Simulation summary

Formula & Space group & Method & N 2p electron count per atom (filled states) & N 2p-band center vs. VBM (occupied states) [eV] & H 1s electron count per atom (filled states) & H 1s-band center vs. VBM (occupied states) [eV] & Cu 3d electron count per atom (filled states) & Cu 3d-band center vs. VBM (occupied states) [eV] \\
\hline
C40H24CuN6O6 & P-1 & r2SCAN+rVV10 & 2.9 & -5.86 & 0.7 & -6.37 & 9.3 & -2.30 \\